Calculated properties

Pt2CuGa3 [R-3c] by r2SCAN meta-GGA -> ρ_calc 11.1 g/cm^3
melilite-type Na2O7V2Zn by r2SCAN meta-GGA -> ρ_calc 3.14 g/cm^3
AgPtRhSn [#216] by r2SCAN meta-GGA (remark: elastically unstable) -> ρ_calc 13.3 g/cm^3
BaCl2·H2O [#62] by r2SCAN meta-GGA -> ρ_calc 3.32 g/cm^3 [experiment: density 3.28 g/cm³ (orthorhombic)]
C4Zr5 [#166] by r2SCAN meta-GGA (remark: elastically unstable) -> ρ_calc 6.39 g/cm^3
Sr2Mg3ZnGe4 [P-4m2] by r2SCAN meta-GGA -> ρ_calc 4.45 g/cm^3
CoGaTeO6 [C2/c] by r2SCAN+U -> ρ_calc 6.22 g/cm^3
Co3Pt2 [#43] by r2SCAN meta-GGA -> ρ_calc 14.5 g/cm^3
MoO3Sr [#2] by r2SCAN+U -> ρ_calc 5.99 g/cm^3 [experiment: MoO3Sr (perovskite, Pm-3m): density 6.12 g/cm³ (from unit-cell volume)]
La3In5 [Cmcm] by r2SCAN meta-GGA -> ρ_calc 6.95 g/cm^3
AuCrO8S2 [#12] by r2SCAN+U -> ρ_calc 4.31 g/cm^3
NiSr6Zn [#38] by r2SCAN meta-GGA (remark: elastically unstable) -> ρ_calc 3.00 g/cm^3
Co2InTb [#51] by r2SCAN meta-GGA -> ρ_calc 8.96 g/cm^3
Cu2FeS8Sn3 [#166] by r2SCAN meta-GGA -> ρ_calc 4.72 g/cm^3 [experiment: Cu2FeS8Sn3 (rhodostannite, I41/a): density 4.79 g/cm³]
Nb2O5 [#5] by r2SCAN meta-GGA -> ρ_calc 5.55 g/cm^3 [experiment: Nb2O5 (phase not stated): density 4.47 g/cm³ (given as specific gravity)]
F2IrO [#29] by r2SCAN+rVV10 (remark: elastically unstable) -> ρ_calc 9.09 g/cm^3
TiRhZn4 [F-43m] by r2SCAN meta-GGA -> ρ_calc 8.28 g/cm^3
LaPd2Sn2 [#11] by r2SCAN meta-GGA -> ρ_calc 8.59 g/cm^3
Ca2Pd4SbSn3 [#115] by r2SCAN meta-GGA -> ρ_calc 7.25 g/cm^3
Pb7Cl2F12 [P-6] by r2SCAN meta-GGA -> ρ_calc 8.03 g/cm^3 [experiment: density 8.19 g/cm³ (single crystal, measured density)]
InYZn2 [#51] by r2SCAN meta-GGA (remark: elastically unstable) -> ρ_calc 6.88 g/cm^3
NiPd6Sb2 [R-3m] by r2SCAN meta-GGA (remark: elastically unstable) -> ρ_calc 10.6 g/cm^3
La8AgAl2 [Immm] by r2SCAN meta-GGA -> ρ_calc 6.13 g/cm^3
Bi2O5Zr [#62] by r2SCAN meta-GGA -> ρ_calc 9.16 g/cm^3